{"formula": "gaseous BCl(NMe3)", "case": "name: chloro(trimethylamine)boron", "xc": "ωB97M-V//ωB97X-D3(BJ)", "ground-state spin multiplicity": 1}
{"formula": "gaseous Co(SiH3)(CO)⁻", "case": "anion of: carbonyl(silyl)cobalt", "xc": "ωB97M-V//ωB97X-D3(BJ)", "remark": "spin-contaminated", "ground-state spin multiplicity": 2}
{"formula": "gaseous V(OH)⁻", "case": "anion of: hydroxovanadium", "xc": "ωB97M-V//ωB97X-D3(BJ)", "ground-state spin multiplicity": 4}
{"formula": "gaseous Ti(O)H⁻", "case": "anion of: hydridooxotitanium", "xc": "ωB97M-V//ωB97X-D3(BJ)", "ground-state spin multiplicity": 3}
{"formula": "gaseous Pd(O2CH)⁺", "case": "cation of: (formato)palladium", "xc": "ωB97M-V//ωB97X-D3(BJ)", "ground-state spin multiplicity": 1}
{"formula": "gaseous Rh(iPr-amd)(CO)⁻", "case": "anion of: carbonyl(N,N'-diisopropylacetamidinato)rhodium", "xc": "ωB97M-V//ωB97X-D3(BJ)", "ground-state spin multiplicity": 2}
{"formula": "gaseous Hf(EtCp)", "case": "name: (ethylcyclopentadienyl)hafnium", "xc": "ωB97M-V//ωB97X-D3(BJ)", "ground-state spin multiplicity": 2}
{"formula": "gaseous AlCl(NEt2)⁻", "case": "anion of: chloro(diethylamido)aluminium", "xc": "ωB97M-V//ωB97X-D3(BJ)", "ground-state spin multiplicity": 1}
{"formula": "gaseous TaOCl2⁺", "case": "cation of: dichlorooxotantalum", "xc": "ωB97M-V//ωB97X-D3(BJ)", "ground-state spin multiplicity": 1}
{"formula": "gaseous iPr-amd⁺", "case": "rearranged, cation of: the neutral radical of the N,N'-diisopropylacetamidinato ligand", "xc": "ωB97M-V//ωB97X-D3(BJ)", "ground-state spin multiplicity": 1}
{"formula": "gaseous FeOBr2⁺", "case": "rearranged, cation of: dibromooxoiron", "xc": "ωB97M-V//ωB97X-D3(BJ)", "ground-state spin multiplicity": 6}
{"formula": "gaseous Pt(MeCp)Me2⁺", "case": "cation of: dimethyl(methylcyclopentadienyl)platinum", "xc": "ωB97M-V//ωB97X-D3(BJ)", "ground-state spin multiplicity": 1}
{"formula": "gaseous CoCl2(NHMe2)⁻", "case": "in loosely held pieces, anion of: dichloro(dimethylamine)cobalt", "xc": "ωB97M-V//ωB97X-D3(BJ)", "ground-state spin multiplicity": 3}
{"formula": "gaseous Zn(NEt2)⁺", "case": "cation of: (diethylamido)zinc", "xc": "ωB97M-V//ωB97X-D3(BJ)", "remark": "the ion is at best metastable", "ground-state spin multiplicity": 3}
{"formula": "gaseous TaOF", "case": "name: fluorooxotantalum", "xc": "ωB97M-V//ωB97X-D3(BJ)", "remark": "spin-contaminated", "ground-state spin multiplicity": 1}
{"formula": "gaseous SeI⁻", "case": "anion of: selenium monoiodide", "xc": "ωB97M-V//ωB97X-D3(BJ)", "ground-state spin multiplicity": 1}
{"formula": "gaseous SnMe(OMe)", "case": "name: methoxo(methyl)tin", "xc": "ωB97M-V//ωB97X-D3(BJ)", "ground-state spin multiplicity": 1}
{"formula": "gaseous CuS⁻", "case": "anion of: copper monosulfide", "xc": "ωB97M-V//ωB97X-D3(BJ)", "ground-state spin multiplicity": 1}
{"formula": "gaseous CoCp(CO)2", "xc": "ωB97M-V//PBE0-D3(BJ)", "ground-state spin multiplicity": 1}
{"formula": "gaseous Si(NsBu2)⁻", "case": "anion of: (di-sec-butylamido)silicon", "xc": "ωB97M-V//ωB97X-D3(BJ)", "remark": "a ground state's spin is unsure", "ground-state spin multiplicity": 3}
{"formula": "gaseous IrO2Cl2", "case": "name: dichlorodioxoiridium", "xc": "ωB97M-V//ωB97X-D3(BJ)", "ground-state spin multiplicity": 2}
{"formula": "gaseous Fe(PF3)2", "case": "name: bis(trifluorophosphine)iron", "xc": "ωB97M-V//ωB97X-D3(BJ)", "ground-state spin multiplicity": 3}
{"formula": "gaseous LaCl⁻", "case": "anion of: lanthanum monochloride", "xc": "ωB97M-V//ωB97X-D3(BJ)", "ground-state spin multiplicity": 2}
{"formula": "gaseous MnBr(CO)2⁺", "case": "cation of: bromodicarbonylmanganese", "xc": "ωB97M-V//ωB97X-D3(BJ)", "ground-state spin multiplicity": 6}
{"formula": "gaseous VI2⁺", "case": "cation of: vanadium diiodide", "xc": "ωB97M-V//ωB97X-D3(BJ)", "ground-state spin multiplicity": 3}
{"formula": "gaseous Ta(SH)2⁻", "case": "anion of: bis(sulfanyl)tantalum", "xc": "ωB97M-V//ωB97X-D3(BJ)", "remark": "a ground state's spin is unsure", "ground-state spin multiplicity": 3}
{"formula": "gaseous ClF4⁺", "case": "cation of: chlorine tetrafluoride", "xc": "ωB97M-V//ωB97X-D3(BJ)", "ground-state spin multiplicity": 1}
{"formula": "gaseous Cu(N(CH3)2)(acac)", "case": "acac: acetylacetonate", "xc": "ωB97M-V//ωB97X-D3(BJ)", "ground-state spin multiplicity": 2}
{"formula": "gaseous Ta(NH2)3⁻", "case": "anion of: triamidotantalum", "xc": "ωB97M-V//ωB97X-D3(BJ)", "remark": "more diffuse functions might bind the anion more; the ion is at best metastable", "ground-state spin multiplicity": 2}
{"formula": "gaseous VCl3I⁺", "case": "cation of: trichloroiodovanadium", "xc": "ωB97M-V//ωB97X-D3(BJ)", "ground-state spin multiplicity": 1}
{"formula": "gaseous Ir(EtCp)(CO)2", "xc": "ωB97M-V//PBE0-D3(BJ)", "ground-state spin multiplicity": 1}
{"formula": "gaseous ReO3⁻", "case": "anion of: rhenium trioxide", "xc": "ωB97M-V//ωB97X-D3(BJ)", "ground-state spin multiplicity": 1}